| Compound | Symmetry | System | Method | Separation between nickel and its 6th closest neighboring oxygen atom [Å] | k_stretch(Ni–O) for the 6th nearest O [eV/Å²] | Nearest-neighbor Ni–Ga distance [Å] | k_stretch(Ni–Ga) for the nearest Ga [eV/Å²] |
|---|---|---|---|---|---|---|---|
| beta-Ga2O3 | C2/m, No. 12 | Ni(i) center, charge state +2, 2 unpaired electrons | HSE | 2.28 | -0.7 | 2.37 | 7.8 |